Crystal & Symmetry & Theory & Remark & Highest optical phonon frequency at Γ [cm-1] \\
\hline
ordered Sc$_{0.8}$In$_{0.2}$N & C2/m, monoclinic & PET-MAD-S 1.6+D3(BJ) (machine-learned potential) & without LO-TO splitting & 608 \\
TiNi2AuZn2 & P4mm & PET-OMat-S (machine-learned potential) & without LO-TO splitting & 228 \\